{"compound": "tetragonal Ba₂MoO₄ (barium molybdenum oxide)", "space_group": "I4/mmm, no. 139", "method": "r2SCAN, from the optical spectrum", "ωp,intra [eV]": 2.22}
{"compound": "orthorhombic HfSnO₄ (hafnium tin oxide)", "space_group": "Cmmm, no. 65", "method": "DFT (r2SCAN)", "Debye-averaged speed of sound [km/s]": 3.89, "maximum sound velocity over all directions [km/s]": 7.54, "speed of the slowest acoustic mode in its slowest direction [km/s]": 2.25, "acoustic impedance Z (polycrystal) [MRayl]": 53.6, "κ_min (Cahill, 300 K) [W/(m·K)]": 1.18}